Crystal, Symmetry, System, Theory, Density of states within about 0.2 eV of the Fermi level [states/eV per atom]
intermetallic Pd₂Ni₃In₂, C2/m, under +3% shear between [100] and [010], r2SCAN+SOC, 0.677